First-principles data

[PET-OMat-S (machine-learned potential)] BiVAl₂O₆ in R3: shear modulus (Hill average) = 75.65 GPa, Young's modulus (Hill average) = 196.7 GPa, elastic constant C11 = 316.0 GPa, elastic constant C12 = 145.9 GPa, elastic constant C13 = 80.57 GPa, elastic constant C33 = 255.6 GPa